Calculated properties

Within r2SCAN, trigonal Cu₂Co₂Ca₃As₄ (P3̄m1, No. 164) is found to have a nearest neighbours (Cu–As) of 2.35 Å, a nearest neighbours (Co–As) of 2.36 Å and a nearest neighbours (Ca–As) of 2.96 Å.
rhombohedral SnInSbS (R3m, No. 160) was studied in r2SCAN+rVV10, where its nearest neighbours (In–S) equals 2.56 Å, its nearest neighbours (Sn–S) equals 2.76 Å and its nearest neighbours (In–Sb) equals 2.86 Å.